Calculated properties

Task: estimate the SCAN+rVV10 result for BaSr2CaSe4 (Cmmm).
Answer: theoretical electronic band gap 2.38 eV

Q: What does HSE06 give for SrAuBi (F-43m, cubic)?
A: The theoretical electronic band gap is 0.00 eV.

Task: estimate the r²SCAN+SOC result for TiAlSi (P-62m) (on the lattice of ScAlSi).
Answer: theoretical electronic band gap 0.00 eV

Task: estimate the r²SCANh result for GeSi2 (P-3m1, trigonal) ((0001) plane strained biaxially by +0.5%).
Answer: theoretical electronic band gap 1.16 eV

Q: What does HISS give for Mg4ZnSe5 (R3m, rhombohedral)?
A: The theoretical electronic band gap is 3.46 eV.

Task: estimate the HSE06 result for SrLiSb (P-6m2).
Answer: theoretical electronic band gap 0.81 eV

Q: What does HSE06 give for B3N2As (I-4m2)?
A: The theoretical electronic band gap is 1.74 eV.

Task: estimate the HSEsol result for Ir2TiGa (Fm-3m, cubic).
Answer: theoretical electronic band gap 0.00 eV